Computed values

[PBE0-D3(BJ)/SMD//B3LYP-D4] Ge-Ge scission by OH⁻(aq) (Ge model cluster: GeH(GeH3)2-GeH3), microsolvated by 3 additional H2O, c(etchant) = 1 mol/L, direct path without an adduct (remark: this method missed its lab check; the change with temperature is unreliable; ωB97M-V's barriers for Ge and SiGe are far above those from measured etch rates): log10 of the pseudo-first-order Eyring rate constant per bond in s⁻¹ at 80 °C and 1 mol/L etchant = -5.3
[ωB97X-D3(BJ)] gas-phase oxidative addition Ru(acac)2(CO) + NH3 → RuH(acac)2(NH2)(CO), acac: acetylacetonate: molar activation entropy from infinitely separated reactants along the singlet reaction path at 1 bar and 298 K = -142.3 J/(mol K), vibrational zero-point component of Δ‡H on the singlet PES referenced to the separated reactants = -2.7 kJ mol⁻¹
[DFT (r2SCAN)] sinoite (disilicon dinitride oxide), defect pair of an interstitial hydrogen atom and an oxygen vacancy defect (H_i–Vac_O), charge -1, C1 symmetry, atom: the defect's H, with 1 Si as neighbours: largest wavenumber from the one-atom partial Hessian (rest of the lattice frozen) = 1840 1/cm, Einstein wavenumber along the intermediate principal axis (all other atoms fixed) = 1056 1/cm, lowest principal Einstein frequency of the atom with the rest of the lattice held fixed = 905 1/cm
[transition-state theory on rev-vdW-DF2//r2SCAN+rVV10] amorphous HfO2 film surface with an areal OH density of 6.7/nm², tetrakis(dimethylamido)hafnium adsorbed on a full inhibitor layer of aniline (bound by aniline + OH* → C6H6N* + H2O; 4.2 per nm²), less one molecule per cell,, lateral cell area 1.19 nm², under 10 Pa of gas (remark: not checked against measurements; one patch of a glass that a learned potential made; with estimated vibrations): log10 θ_eq of the intact molecule at 250 °C, neglecting reactions = -8.9
[HSE06 (relaxed in HSE06)] N on O's site in amorphous In-Ga oxide (In:Ga = 1:1), at an O site originally bonded to Ga at 2.02 Å, In at 2.09 Å, In at 2.17 Å, In at 2.33 Å, Fermi level at the conduction band minimum, against ½N2 and ½O2 (remark: a learned potential made the glass; not checked against measurements, and a related check on crystals missed; one site in one model): E_f (q = +1) = 6.05 eV, E_f (q = 0) = 4.82 eV, E_f (q = -1) = 3.05 eV
[DFT (r2SCAN)] amorphous multicomponent oxide with In, Ga and Zn cations in a mole ratio of 3:1:1, O atom (of a hydroxyl; neighbours In at 2.27 Å (which has 6 O), In at 2.28 Å (6 O), In at 2.62 Å (6 O); H at 0.972 Å; 0.97 Å from the defect) at interstitial H (charge +1; as a hydroxyl; nearest metals In at 2.6 Å, In at 2.6 Å, In at 3.0 Å, Ga at 3.2 Å and In at 3.8 Å) (remark: not checked against measurements; a learned potential made the glass; without the cell's charged background, about 0.2 eV higher per unit of positive charge; with the core hole its sign may differ): initial-state O 1s core-level binding energy shift relative to the O average in the defect-free film = 1.01 eV, O 1s binding energy shift in the initial-state approximation, relative to the same atom without the defect = 1.39 eV
[r2SCAN+rVV10] Si(001)-(2×1) with SB steps having rebonded edges and H passivation away from the reaction site, reaction AsCl3(g) → AsCl2* + Cl* (dissociative adsorption) at two neighbouring rebonded atoms at a step's foot (bare Si and bare Si), 4.73 nm² slab cell: As-Si bond length of the newly formed bond in the product = 2.44 Å, Cl-Si bond length of the newly formed bond in the product = 2.09 Å
[ωB97M-V//ωB97X-D3(BJ)] the gas-phase ion-pair formation e⁻ + Li(OH) → Li⁺ + OH⁻ + e⁻ (remark: not checked against measurements): thermochemical reaction threshold ΔE(0 K) = 8.03 eV
[harmonic transition-state theory on rev-vdW-DF2] surface reaction C2H6(ads) → C2H5(ads) + H(ads) on the Mo/N-terminated (001) plane of β-Mo2N (remark: this method missed its lab check on barriers): log10 k_fwd (s⁻¹) at 200 °C = 5.9, log10 k_fwd (s⁻¹) at 300 °C = 6.9, log10 k_fwd (s⁻¹) at 400 °C = 7.6, log10 of the reverse rate constant in s⁻¹ at 300 °C, per site at unit coverages = 5.9, log10 of the reactive sticking probability at 300 °C = -5.1
[r2SCAN ΔSCF on r2SCAN+rVV10 geometries] gaseous 1-ethylcyclopentadiene (EtCpH), C atom (bonded to 2 H and 2 C; C-C 1.49 to 1.52 Å), isolated molecule: C 1s core ionization energy (vacuum-level reference, calibrated using one measured peak) = 290.68 eV, C 1s binding energy shift relative to C bonded to 4 H in gas-phase CH4 = -0.16 eV, C 1s XPS shift due to initial-state effects, relative to C with 4 bonded H neighbors in CH4 vapor = 0.71 eV, C 1s final-state shift (screening part only) vs. C bonded to 4 H in CH4(g) = -0.87 eV
[r2SCAN+rVV10//rev-vdW-DF2] P2 adsorbed on Si-terminated t-WSi2(112) (remark: the same calculation in rev-vdW-DF2 missed its lab check; the surface itself rearranges): formation energy relative to PH3(g) and H2(g) = -2.05 eV
[r2SCAN+rVV10] bare amorphous InGaZnO4, N atom (in C6H18N3Si; bonded to 2 C and Si, and to Zn of the surface) of reacted SiH(NMe2)3 (split into C6H18N3Si (on O and Zn) and H (on Ga)), coverage 0.86 per nm² (remark: one small patch, and a learned potential made the glass; other products may be lower): shortest N-C bond distance = 1.48 Å, longest N–C bond = 1.49 Å, N-Si bond distance = 1.86 Å, N–Zn(surf) bond length = 2.10 Å, height above the topmost non-hydrogen atom of the adsorbate-free surface = 0.5 Å